Compound  Space group  Functional  Remark  Result
B2 CuZr  -  PBE  doubtful  DOS within ~0.2 eV of E_F 1.258 states/eV per atom
zinc silicon nitride  #187  rev-vdW-DF2  -  DOS within ~0.2 eV of E_F 0.438 states/eV per atom; avg. Fermi velocity v_F 3.371 10⁵ m/s